When BaCr(AsO4)2 (C2/m) (at 300 K) is calculated with r²SCAN+U, the frequency at 50% cumulative lattice thermal conductivity is 85 cm^-1 and the frequency at 90% cumulative lattice thermal conductivity is 345 cm^-1.

When K2MnS2 (Ibam) (at 300 K) is calculated with r²SCAN+rVV10, the phonon frequency at 50% of cumulative κ_lat (grain size 100 nm) is 54 cm^-1 and the phonon frequency at 90% of cumulative κ_lat (grain size 100 nm) is 129 cm^-1.